Calculated properties

Na$_{4}$ZnAs$_{2}$ (R-3m), biaxial ε$_{∥}$ = -1.6%, (0001) plane / r2SCAN / mean atomic volume: 26.0 A^3/atom
PtRhB$_{2}$ (I-4m2), P = 1.5 GPa / HSE06 / mean atomic volume: 13.2 A^3/atom